r2SCAN predicts that AlNbPt5 (P4/mmm, No. 123) has an electrons per atom (filled shells, Nb 4d) of 4.0, a band centre from the Fermi level (filled shells, Nb 4d) of -4.17 eV, an electrons per atom (filled shells, Pt 5d) of 9.0, a band centre from the Fermi level (filled shells, Pt 5d) of -4.13 eV, an electrons per atom (filled shells, Al 3p) of 2.3 and a band centre from the Fermi level (filled shells, Al 3p) of -4.55 eV.

r2SCAN predicts that LaAuGa (Imm2) has a shear modulus of 37.1 GPa, a Young's modulus of 96.2 GPa, a Poisson ratio of 0.30, a density of 9.67 g/cm³, a hydrostatic bulk modulus of 76.9 GPa and a universal anisotropy index of 0.35.

r2SCAN+U+rVV10 gives Cl6InSnV (P312, No. 149) a mean Bader charge (In) of 0.86 e, a mean Bader charge (Sn) of 1.38 e, a mean Bader charge (V) of 1.76 e and a mean Bader charge (Cl) of -0.67 e.

r2SCAN+rVV10 gives Br18CsErTa6 (P-31c, No. 163) a field gradient Vzz (Cs) of 3.06 ×10²¹ V/m², a field gradient's asymmetry (Cs) of 0.00, a quadrupole coupling size (Cs) of 0.254 MHz, a highest NQR line (Cs) of 0.054 MHz, a field gradient Vzz (Ta) of -4.89 ×10²¹ V/m² and a field gradient's asymmetry (Ta) of 0.21.